First-principles data

| Crystal | Space group | System | Method | Result | measured |
|---|---|---|---|---|---|
| CuGaO$_3$ | R$\bar{3}$, #148 | - | r²SCAN+U | net moment 0.0 μB per atom | - |
| Li$_2$Sm$_2$Si$_3$ (111) | Cmcm, #63 | - | r²SCAN | work function 3.0 eV | - |
| FeV$_2$O$_6$ | C2/m, #12 | - | HSE06, on the structure from r²SCAN+U, of the electrons alone, at long wavelengths | refractive index in HSE06 2.253; birefringence in HSE06 0.169 | - |
| BiMg2O2(PO4) | Pnma | (101) surface | r²SCAN | surface energy 1.1 J/m² | - |
| Hf2(CN2)N2 | P-3m1 | - | HSE | net moment 0.0 μB per atom | - |
| Ti$_2$GaSi$_3$ | Amm2, #38 | - | a learned potential, harmonic, on a structure that the potential relaxed and DFT didn't | lowest optical phonon at Γ (negative if imaginary) by a learned potential 133 cm⁻¹; highest phonon at Γ without the LO shift by a learned potential 432 cm⁻¹; lowest phonon among the waves that double the cell (negative if imaginary) by a learned potential 89 cm⁻¹; most imaginary phonon (negative, or 0 if there is none) by a learned potential 0 cm⁻¹; top of the phonon spectrum by a learned potential 433 cm⁻¹; mean phonon frequency by a learned potential 258 cm⁻¹ | - |
| La3Mg7Tl4 | Immm | (130) surface | r²SCAN | surface energy 0.8 J/m² | - |
| SrCoRuO5 | C2/c | - | r²SCAN+U | volume 13 Å³ per atom | - |
| TiAl$_2$ (114) | I4$_1$/amd, #141 | - | r²SCAN | surface energy 1.8 J/m² | - |
| MoNi$_8$ (411) | I4/mmm, #139 | no spin | GGA-PBEsol | work function 5.0 eV | - |
| PaCl5 | C2/c | - | rev-vdW-DF2 | energy of formation -2.0 eV per atom | formation enthalpy -1145 kJ/mol (single crystal, 298 K) |
| NaNbS$_2$ | P6$_3$/mmc, #194 | - | r²SCAN+rVV10 | net moment 0.0 μB per atom | - |
| tetragonal tungsten bronze Sr$_3$Nb$_5$O$_{15}$ | - | - | HSE | energy of formation -2.9 eV per atom | - |
| Zr3CBi | Cmcm | - | r²SCAN | shear modulus 65 GPa; Young's modulus 166 GPa | - |
| MgGaF$_5$ | C2/c, #15 | - | r²SCAN0 | computed least direct gap 9.65 eV; density 3.85 g/cm³; energy above competing phases 70 meV/atom | - |
| arsenopyrite-type RuSbTe | - | - | r²SCAN+rVV10 | energy of formation -0.4 eV per atom | - |